{"formula": "Mo(110) (clean) vs. a-SiO2 (4.1 OH nm⁻²)", "case": "initial uptake of MoO2Cl2 after the inhibitor hexamethyldisilazane (100 Pa; a full layer wherever it stays), precursor at 10 Pa", "xc": "transition-state theory on r²SCAN+rVV10 (no better than guessing on published processes)", "remark": "this method missed its lab check on sticking probabilities; first steps on ideal surfaces, not a film's selectivity; one patch of a glass that a learned potential made; the reference surface relaxed to a lower form; the slab has a lower form; this approach missed its lab check on selectivity", "log10 of the uptake rate on Mo(110) over that on SiO2 (250 °C)": 12.0}